Within GGA-PBEsol, Zn₂Mg₃S₅ (#71) (-2% uniaxial deformation along [010]) (remark: doubtful) is found to have a mh* (harmonic average over directions) of 0.698 m₀.

Sn2GeSi3N8 (Pm) was studied in GGA-PBE (remark: doubtful), where its mh* (harmonic average over directions) equals 1.946 m₀.

Within r²SCAN, NiLiF₄ (#65) (remark: doubtful) is found to have a mh* (harmonic average over directions) of 3.374 m₀.

SiO₂ (#33) (-1.5% equibiaxial strain in (001)) was studied in PBE+D3(BJ) (remark: doubtful), where its mh* (harmonic average over directions) equals 3.972 m₀.

Sr2ZrSnO6 (P4/m) (+1% biaxial strain in the (001) plane) was studied in AM05, where its mh* (harmonic average over directions) equals 1.157 m₀.

Within RPBE, GaSc₅N₆ (#12) (same cell size and shape as Sc₅InN₆) is found to have a mh* (harmonic average over directions) of 0.435 m₀.

Within r2SCAN+rVV10, In₂Sc₂YN₅ (#63) is found to have a mh* (harmonic average over directions) of 0.582 m₀.

Within LDA, trigonal Se (#154) is found to have a mh* (harmonic average over directions) of 0.223 m₀. As measured, it has a hole mass of 1.4 m_e (trigonal, density-of-states).

Within PBE+D3(BJ), CdSnO₂ (#99) is found to have a mh* (harmonic average over directions) of 0.738 m₀.

A two-dimensional crystal of HfSe₂ was studied in GGA-PBE, where its mh* (harmonic average over directions) equals 0.182 m₀.

SnSi₆C₇ (#160) (+3% [112̄0] uniaxial strain, lateral dimensions fixed) was studied in GFN1-xTB (tight binding), where its mh* (harmonic average over directions) equals 2.093 m₀.

Within mBJ, Pb2SnTiO6 (P4mm) is found to have a mh* (harmonic average over directions) of 0.831 m₀.

Zr₂SnSiO₈ (#111) (under 7.5 GPa) was studied in GGA-PBEsol (remark: doubtful), where its mh* (harmonic average over directions) equals 2.323 m₀.

Within vdW-DF-cx, PbCdTe2 (P3m1) (remark: doubtful) is found to have a mh* (harmonic average over directions) of 0.448 m₀.

Within r²SCAN, Al₂PAs (#160) is found to have a mh* (harmonic average over directions) of 0.307 m₀.

Within WC, KCsTeCl₆ (#216) is found to have a mh* (harmonic average over directions) of 2.396 m₀.